Hf₈Al₂C₃N₃ (space group P-3m1), As atom occupying a N lattice site (site 2 of 2), sublattice concentration 1/9 by DFT (PBEsol) -> mean density of states in a window of roughly ±0.4 eV centred on EF 0.272 states/eV per atom
SrLaAgIn (space group F-43m), (110) surface, 11.0 Å film by HSEsol+SOC -> computed band gap Eg 0.00 eV